Computed values

With ωB97M-V/C-PCM//B3LYP-D4 with no outer waters and a literature proton hydration energy, we obtain for the acid dissociation [MnO$_{3}$(OH)] ⇌ [MnO$_{4}$]⁻ + H⁺ in water (remark: the same calculation in ωB97M-V/SMD missed its lab check) a pKa at 25 °C of -8.0.
Calculations on a N-on-Ga antisite in wurtzite GaN in P6$_{3}$mc, No. 186 (charge 0, C3v symmetry, local vibrational mode: the 3rd highest of 4 found about its light atoms, 2-fold degenerate, in a phonon gap) with r2SCAN (remark: its lab check passed, but had no case like this; the structure may be metastable in r2SCAN; further local modes may be missing; may depend on the cell's size and k-points) yield an isotope shift of the harmonic wavenumber (¹⁵N in place of ¹⁴N at the defect's N) of -4.3 cm-1.
With transition-state theory on ωB97M-V//r2SCAN+rVV10, we obtain for the reaction O-H* + Ru(dmbd)(CO)3 → O-Ru(CO)3(dmbd·H)* (Ru(dmbd)(CO)3 = tricarbonyl(2,3-dimethylbutadiene)ruthenium) on β-Si$_{3}$N$_{4}$(0001) surface with OH and NH densities of 6.0 and 6.0 nm⁻², respectively (lateral cell area 1.50 nm², under 10 Pa of gas) (remark: r2SCAN+rVV10 missed its lab check on sticking probabilities; the saddle may be that of another motion; the slab has a lower form) a Arrhenius activation energy of the reaction from the adsorbed state (250 °C) of 1.23 eV, a log10 of the rate constant of the reaction from the adsorbed state in s⁻¹ (250 °C) of 0.7, a log10 of the reverse rate constant in s⁻¹ (250 °C) of 3.8 and a log10 of the forward rate per site in s⁻¹, ignoring the reverse reaction (250 °C) of -7.7.
Calculations on atomic H adsorbed on amorphous SiO2 with 2.1 OSiMe3 and 2.1 OH per nm² (coverage 0.69 per nm²) with r2SCAN+rVV10 (remark: not checked against measurements; one small patch, and a learned potential made the glass; the surface is metastable, as it has a lower form; at best metastable, as a reacted form is lower in r2SCAN+rVV10) yield an adsorption energy (negative if bound) of -0.11 eV and an adsorption energy (against half a free H2 molecule) of 2.22 eV.
Calculations on the dissociation of adsorbed Si$_{2}$H$_{6}$ into adsorbed SiH$_{3}$SiH$_{2}$ and H on Cl-precovered Mo(110) (5.3 Cl atoms per nm²) (surface cell area 1.12 nm²) with optB88-vdW//rev-vdW-DF2 (remark: the same calculation in rev-vdW-DF2 missed its lab check on clean surfaces' barriers; an adsorbate has partly split; it may split as it lands; the top lies below the separated reactants or products) yield an activation barrier from the adsorbed reactant of 0.07 eV.
Calculations on the C–H complex ($\mathrm{C_{O}}$–$\mathrm{H_{i}}$) in monoclinic HfO$_{2}$ in P2$_{1}$/c, No. 14 (charge +1, at a 3-fold site of O, C1 symmetry, local vibrational mode: the 2nd highest of 3, a bend or wag of H across its bond to C) with r2SCAN yield a share of the mode's kinetic energy (on the defect's H) of 0.90, a share of the mode's kinetic energy (on the defect's C) of 0.05 and a share of the mode's kinetic energy (on an O 1.53 Å from the defect's C) of 0.05.
Calculations on the gas-phase reaction CF4 → CF3 + F with ωB97M(2)//PBE0-D3(BJ) yield a bond dissociation enthalpy at 298 K of 539.4 kJ/mol.
Calculations on CCHCHO* → CCHCO* + H* on Cu(111) with harmonic transition-state theory on RPBE//rev-vdW-DF2 yield a log10 of the forward rate constant in s⁻¹ (200 °C) of 1.7, a log10 of the forward rate constant in s⁻¹ (300 °C) of 3.8, a log10 of the forward rate constant in s⁻¹ (400 °C) of 5.2 and a log10 of the backward rate constant in s⁻¹ (300 °C, per site at unit coverages) of 7.2.
Calculations on the C–H complex ($\mathrm{C_{Ge}}$–$\mathrm{H_{i}}$) in diamond-cubic Ge (μ$_{tot}$(q = 0) = 1 μB, μ$_{tot}$(q = -1) = 0 μB, q = 0 in a metastable atomic configuration) with HSE06 + one-dimensional multiphonon theory (remark: it has rearranged away from the named sites; from an extrapolated curve; such values missed their lab check badly, and real capture can be far faster) yield a direct multiphonon capture cross-section at 300 K (electron capture at charge 0) of 1.9e-15 cm², a direct multiphonon capture cross-section at 150 K (electron capture at charge 0) of 3.5e-16 cm², a direct multiphonon capture cross-section at 450 K (electron capture at charge 0) of 3.2e-15 cm², a direct multiphonon capture coefficient at 300 K (electron capture at charge 0) of 4.8e-08 cm³/s and an activation energy of the capture cross-section near 300 K (electron capture at charge 0) of 0.04 eV.
Calculations on GaN (P63mc) with Te on 1.39% of the N sites (6.1×10²⁰ cm⁻³) (periodic array of neutral dopants, at the undoped r2SCAN lattice, no spin-orbit coupling) with LAK on r2SCAN geometries (remark: the same calculation in HSE06 missed its lab check) yield a calculated change in the band gap (undoped host with as many electrons in jellium) of -0.010 eV, a rise of the absorption edge (undoped host with as many electrons in jellium) of 1.041 eV, an optical effective mass (undoped host with as many electrons in jellium) of 0.373 m_e and a unscreened plasma energy (undoped host with as many electrons in jellium) of 1.50 eV.
Calculations on the gas-phase dissociative electron attachment e⁻ + GaCl(OEt) → GaCl + OEt⁻ with PBE0-D3(BJ)//ωB97X-D3(BJ) (remark: not checked against measurements) yield a thermochemical threshold energy at 0 K of -0.08 eV.
With r2SCAN, we obtain for a free-standing 0.65 nm diameter [110] nanowire of TaP in I41md (10 atoms per repeat, as Ta5P5) (remark: partly reconstructed from the ideal cut) a mean change in bond length on relaxing from the ideal cut of 5.3 % and a largest distance between nuclei across the wire of 4.8 Å.
Calculations on a Zn atom (bonded to 5 O at 1.98 to 2.35 Å) in amorphous In-Ga-Zn-O (In:Ga:Zn = 5:1:3) (defect-free quenched configuration #1) with r2SCAN (remark: such values missed their lab check; a learned potential made the glass; the sign means little, as η is near 1) yield a quadrupole coupling C_Q of ⁶⁷Zn of 18.1 MHz and a field-gradient asymmetry η of 0.95.
With r2SCAN, we obtain for the O–H complex ($\mathrm{O_{F}}$–$\mathrm{H_{i}}$) in fluorite CaF$_{2}$ (net charge 0 e) (remark: such values missed their lab check, which had only other elements) an initial-state Ca 2p binding-energy shift from the perfect crystal (mean over 3 atoms 2.3 Å from the defect's centre) of -0.08 eV, an initial-state F 1s binding-energy shift from the perfect crystal (mean over 3 atoms 2.5 Å from the defect's centre) of -0.11 eV, an initial-state Ca 2p binding-energy shift from the perfect crystal (one atom 2.9 Å from the defect's centre) of 0.10 eV, an initial-state F 1s binding-energy shift from the perfect crystal (mean over 3 atoms 3.1 Å from the defect's centre) of 0.01 eV, an initial-state F 1s binding-energy shift from the perfect crystal (mean over 3 atoms 3.4 Å from the defect's centre) of -0.01 eV and an initial-state Ca 2p binding-energy shift from the perfect crystal (one atom 4.0 Å from the defect's centre) of -0.02 eV.
With DD-RSH-CAM, we obtain for O-site N in ordered Hf$_{0.5}$Zr$_{0.5}$O$_{2}$ in P2$_{1}$, No. 4 (chemically ordered alloy, host site 2a with 2 Zr/1 Hf/1 O coordination, d$_{avg}$ = 2.21 Å) (remark: a further charge may be stable; this method missed its lab check) a lowest stable charge of -1 e.
With scalar-relativistic LDA, we obtain for an isolated pair of neutral Co and Te atoms (lowest electronic state found, relative to the separate atoms) (remark: not checked against measurements) an interaction energy (0.7 Å apart) of 648.9 eV, an interaction energy (0.8 Å apart) of 396.5 eV, an interaction energy (0.9 Å apart) of 248.3 eV, an interaction energy (1 Å apart) of 154.3 eV, an interaction energy (1.1 Å apart) of 94.67 eV and an interaction energy (1.2 Å apart) of 58.77 eV.
Calculations on an O atom (bonded to 1 In and 2 Ga; 2.06 Å from the defect) at interstitial H (charge +1; as a hydroxyl; nearest metals Ga at 2.5 Å, Ga at 2.5 Å, Ga at 2.7 Å, Ga at 2.7 Å and Ga at 2.8 Å) in amorphous In-Ga-Zn-O (In:Ga:Zn = 1:4:1) with r2SCAN (remark: not checked against measurements; a learned potential made the glass; without the cell's charged background, about 0.2 eV higher per unit of positive charge; with the core hole its sign may differ) yield an initial-state O 1s binding-energy shift (relative to its element's mean in the defect-free film) of 0.17 eV and an initial-state O 1s binding-energy shift (relative to the same atom without the defect) of 0.31 eV.
Calculations on HfO$_{2}$:Dy (6.25 cat%) in the monoclinic P21/c phase with compensating V_O on 1.56% of sites (σ = 0, single SQS configuration, Hf$_{30}$Dy$_{2}$O$_{63}$) with PBEsol (remark: not checked against measurements) yield a mean optical permittivity of 4.87.
Calculations on the aqueous cleavage of the Si-N bond of Si(NH2)2-NH in the ring Si(NH2)2NH(SiH2NH)2 (a cluster model of silicon nitride) by water (extra explicit H2O: 3, medium: pure water, mechanism: associative) with B3LYP-D4/C-PCM (remark: this method missed its lab check; ωB97M-V's Si-N barriers are far below those from measured etch rates) yield a Gibbs energy rise at 25 °C (between the two points that set ωB97M-V's barrier) of 73.7 kJ/mol.
Calculations on one triplet O2 molecule in a-HfSiO$_{4}$ (at one cell's bottleneck, in a ring of 1 Hf, 5 Si and 6 O atoms, centred 1.89 Å from the nearest atom of the undisturbed glass, closest contact O to O 2.37 Å, at the transition state) with r2SCAN+rVV10 (remark: a learned potential made the glass; the search can miss sites where the gas takes an electron or reacts) yield a harmonic wavenumber of the guest with the glass held still (highest mode) of 1590 cm-1, a harmonic wavenumber of the guest with the glass held still (2nd highest mode) of 330 cm-1, a harmonic wavenumber of the guest with the glass held still (3rd highest mode) of 300 cm-1, a harmonic wavenumber of the guest with the glass held still (4th highest mode) of 170 cm-1 and a harmonic wavenumber of the guest with the glass held still (5th highest mode) of 150 cm-1.
Calculations on Ru(CO)$_{5}$ adsorbed on Ru/Si-terminated CsCl-type RuSi(110) with r2SCAN+rVV10//rev-vdW-DF2 (remark: the same calculation in rev-vdW-DF2 missed its lab check) yield an adsorption energy (negative if bound) of -2.21 eV and a formation energy (against Ru(s), CH4(g), H2O(g) and H2(g)) of 9.52 eV.
Calculations on the reaction AcOH → OAc* + H* (by O-H scission, with the H going to the surface's N; AcOH = acetic acid) on bare TiN(100) surface (1.16 nm² supercell) with RPBE//r2SCAN+rVV10 (remark: r2SCAN+rVV10 missed its lab check on barriers; its electronic state is in doubt; the saddle may be that of another motion) yield an activation barrier (from the adsorbed state) of 0.05 eV, a transition-state energy (relative to the separated reactants) of -0.31 eV and a largest barrier from a minimum on the path itself of 0.29 eV.
Calculations on an O atom (neighbours Zn at 1.85 Å (which has 3 O), In at 2.09 Å (5 O), Zn at 2.10 Å (4 O), Zn at 2.22 Å (4 O); 2.76 Å from the defect) at an O vacancy (charge 0; the missing O was bonded to 2 In and 3 Zn; nearest metals Zn at 1.7 Å, In at 2.0 Å, Zn at 2.2 Å, Zn at 2.6 Å and In at 2.6 Å) in amorphous In-Zn-O with In:Zn = 1:1 with r2SCAN ΔSCF (remark: not checked against measurements; a learned potential made the glass) yield a core-level O 1s binding-energy shift (relative to its element's mean in the defect-free film) of 0.70 eV.
Calculations on a C atom (in C3H9Si; bonded to 3 H and Si; one of 3 alike) of the adsorbed product of the step O-H* + SiMe3(NMe2) → O-SiMe3* + HNMe2 on hydroxylated monoclinic ZrO2(-111), with 4.5 bridging OH per nm² (coverage 0.75 per nm²) with HSE06 ΔSCF on r2SCAN+rVV10 geometries (remark: its lab check passed, but had no case like this; the product may have lower forms) yield a core-level C 1s binding energy (from the vacuum level of the adsorbate-free surface, calibrated to one measured line) of 288.95 eV.